First-principles data

Q: What does vdW-DF-C09 give for FeNi(11-20) surface (P-6m2) (6.3 Å thick film)?
A: The near-Fermi-level density of states (DOS, window half-width ≈ 0.2 eV) is 1.077 states/eV per atom, the spin polarization around the Fermi energy is -71.03 % and the maximum local spin moment is 3.119 μ_B.